alpha-Al2O3 (R-3c), F on O's site next to F on O's site, charge -1, spin 1/2, about C1 symmetry, nucleus: Al with 1 F at 1.89 Å and 2 O at 1.89 to 1.93 Å, with the most spin | DFT-HSE06 (remark: this charge is never the stable one) | ²⁷Al nuclear quadrupole coupling constant (NQCC): 13.6 MHz | η: 0.25 | local spin population from Voronoi analysis: 0.239 electrons | net s-electron spin within the atom's projector augmented-wave sphere: 0.002 electrons | site-projected net spin of p character (PAW sphere): 0.082 electrons | d contribution to the site's PAW-sphere spin magnetisation: 0.025 electrons